Formula; Symmetry; Case; Theory; Remark; Result
β-Si3N4; P63/m; Al dopant on a Si site paired with a Mg dopant on a Si site, defect charge 0, electron spin 1/2, point symmetry ~C1; r2SCAN on HSE06 geometries; -; "total aluminum spin population 0.00 electrons; total magnesium spin population 0.00 electrons; total nitrogen spin population 1.03 electrons; total silicon spin population -0.02 electrons"
alpha-Al2O3; R-3c; Y dopant on an Al site paired with a vacant O site, defect charge +1, electron spin 1/2, point symmetry ~C1; HSE06 hybrid DFT; -; "total aluminum spin population 0.48 electrons; total oxygen spin population 0.28 electrons; total yttrium spin population 0.24 electrons"
2H-AlN; -; Ga dopant on an Al site paired with a S dopant on a N site, charge state 0, total spin 1/2, point group approx. Cs; PBEsol on HSE06 geometries; -; "total aluminum spin population 0.31 electrons; total gallium spin population 0.24 electrons; total nitrogen spin population 0.45 electrons; total sulfur spin population 0.00 electrons"
monoclinic ZrO2; P21/c; Al on Zr's site next to La on Zr's site, charge -1, spin 1/2, about C1 symmetry; DD-PBE0 on HSE06 geometries; this charge is never the stable one; "total aluminum spin population 0.00 electrons; total lanthanum spin population 0.01 electrons; total oxygen spin population 1.02 electrons; total zirconium spin population -0.03 electrons"